Simulation summary

## As vacancy carrying 2 added F near the interface of an Al₂O₃ layer on As-terminated In₀.₅Ga₀.₅As(001), 1.1 Å into the In0.5Ga0.5As from interface 1, the upper As-terminated (001) face of In0.5Ga0.5As against Al2O3
HSE results
remark: one site in one model; not checked against measurements
binding energy (positive if bound) relative to 2 separate atoms of interstitial F 8.6 Å into the In0.5Ga0.5As (Fermi level at the VBM of In0.5Ga0.5As): 5.07 eV
binding energy (positive if bound) relative to 2 separate atoms of interstitial F 8.6 Å into the In0.5Ga0.5As (Fermi level at mid-gap of In0.5Ga0.5As): 5.15 eV
binding energy (positive if bound) relative to 2 separate atoms of interstitial F 8.6 Å into the In0.5Ga0.5As (Fermi level at the CBM of In0.5Ga0.5As): 4.63 eV